Q: What does r²SCAN give for PrRu2Ge2 [I4/mmm]?
A: The interband imaginary permittivity ε″ at 3 eV is 9.4 and the interband imaginary permittivity ε″ at 5 eV is 9.4.

Task: estimate the r²SCAN result for Ni6IrZn5 [Immm].
Answer: Drude plasma frequency 3.15 eV, rms Fermi velocity ⟨v_F²⟩^(1/2) 2.64 ×10⁵ m/s, bulk resistivity × electron mean free path 14.7 ×10⁻¹⁶ Ω m², minimum plasma energy ħω_p 2.88 eV, maximum Drude plasma frequency 3.55 eV and ρ0λ along the best axis 11.0 ×10⁻¹⁶ Ω m²

Task: estimate the r²SCAN result for CoPa2ZrS5 [Cmc2_1].
Answer: Bader volume averaged over Co sites 11.6 Å3, Bader volume averaged over Pa sites 19.3 Å3, Bader volume averaged over Zr sites 13.1 Å3 and Bader volume averaged over S sites 20.9 Å3

Q: What does r2SCAN + spin-orbit coupling give for TiTa3O6 [R-3]?
A: The spin splitting ΔEVB is 0.00 meV, the α (VB spin splitting) is 0.00 eV Å, the SOC-induced conduction-band spin splitting is 0.00 meV and the spin-splitting coefficient αCB is 0.00 eV Å.

Q: What does r²SCAN give for ScCoZn [Imma]?
A: The bulk elastic modulus is 111 GPa.

Q: What does r2SCAN+U shifted to the HSE06 gap give for LiCrSnF6 [P312]?
A: The index of refraction at 589 nm for light polarized perpendicular to the c-axis is 1.70 and the index of refraction for c-polarized light (589 nm) is 1.71.

Q: What does r2SCAN + spin-orbit coupling give for CsKSiSeS2 [C2/m]?
A: The spin splitting ΔEVB is 0.00 meV, the α (VB spin splitting) is 0.00 eV Å, the SOC-induced conduction-band spin splitting is 0.00 meV and the spin-splitting coefficient αCB is 0.00 eV Å.

Task: estimate the r²SCAN result for SrCa2Al9 [R-3m].
Answer: Bader volume averaged over Sr sites 19.1 Å3, Bader volume averaged over Ca sites 14.7 Å3 and Bader volume averaged over Al sites 22.3 Å3

Q: What does r²SCAN give for IrPd3Ge4 [Pm]?
A: The average volume per atom is 15.9 Å³ per atom.

Task: estimate the r2SCAN+U result for Ba2Co(OH)6 [P2_1/c].
Answer: K/μ 2.12, longitudinal speed of sound 4.00 km/s, S-wave velocity VS 2.15 km/s, average speed of sound 2.40 km/s, Debye temperature (ΘD) 325 K and minimum lattice thermal conductivity κ_min 0.96 W/mK

Task: estimate the r2SCAN+U result for Hg5CrO6 [C2/c].
Answer: average Bader charge of Hg 0.71 e, average Bader charge of Cr 2.18 e and average Bader charge of O -0.96 e

Task: estimate the r²SCAN result for Sr2IrO4 [I4/mmm].
Answer: average on-site plus induced spin moment μs per Ir 0.91 μ_B

Q: What does r²SCAN give for NaBaPdF6 [C2]?
A: The conduction-band effective mass is 15.00 mₑ.

Q: What does r²SCAN give for Sr2InGaO5 [Cmc2_1]?
A: The number of electrons in occupied 4p states per Ga atom is 0.8, the normalized first moment of the occupied Ga 4p projected density of states about the VBM is -3.08 eV, the number of electrons in occupied 2p states per O atom is 5.1 and the normalized first moment of the occupied O 2p projected density of states about the VBM is -1.60 eV.

Task: estimate the r²SCAN result for Ca5Pt2Sn5 [C2/m].
Answer: number of electrons in occupied 5d states per Pt atom 9.2, mean energy of the filled platinum 5d states measured from the Fermi level -3.05 eV, number of electrons in occupied 5s states per Sn atom 1.6, mean energy of the filled tin 5s states measured from the Fermi level -7.17 eV, number of electrons in occupied 5p states per Sn atom 3.4 and mean energy of the filled tin 5p states measured from the Fermi level -2.12 eV

Q: What does r²SCAN give for Sm4HoN5 [I4] (remark: 4f levels left out)?
A: The ρ is 8.81 g cm⁻³.